Simulation summary

compound; system; method; nearest-neighbour Sc_ads–Al_surf distance [Å]; shortest Sc-Sc bond length at the adsorbate/surface interface [Å]; nearest-neighbour N_ads–Sc_surf distance [Å]; nearest-neighbour C_ads–Al_surf distance [Å]; nearest-neighbour C_ads–Sc_surf distance [Å]; longest intra-adsorbate Sc-N bond length [Å]
Sc(cyclo[CCHCHCHCH])(Me-amd)Cp adsorbed on Al/Sc-terminated Al3Sc(111); Me-amd: N,N'-dimethylacetamidinate; rev-vdW-DF2; 2.97; 3.36; 2.38; 2.12; 2.45; 2.27